Simulation summary

When LuScAu2O6 (space group P2/m) (+1.5% biaxial strain in the (100) plane) is calculated with HSE06, the calculated minimum direct band gap is 1.936 eV, the energy difference ΔE with respect to the unstrained lattice is 6.858 meV per atom and the average in-plane stress (tensile positive) is 5.366 GPa.
When ordered Mg0.5Zn0.5PbTe2 (space group R3m) (keeping the MgHg2ZnTe4 lattice) is calculated with LDA, the calculated minimum direct band gap is 0.904 eV.
We ran DD-PBE0 on ZnSiN2 (space group P3m1) ([11-20] axis strained uniaxially by -0.75%) and found that its calculated minimum direct band gap is 2.119 eV.
When Au2CdSiTe4 (space group I-42m) is calculated with r2SCANh, the calculated minimum direct band gap is 0.402 eV.
We ran mBEEF on ordered Ga0.5Al0.5Sb (space group P-4m2) and found that its calculated minimum direct band gap is 0.805 eV.
We ran LDA (VWN) on Al2CO (space group R-3m) and found that its calculated minimum direct band gap is 0.709 eV.
When RaSrBr4 (space group R-3m) ((0001) in-plane biaxial strain of +2%) is calculated with r2SCAN, the calculated minimum direct band gap is 4.973 eV.
When Na2ScInCl6 (space group R3) is calculated with B3PW91, the calculated minimum direct band gap is 4.373 eV.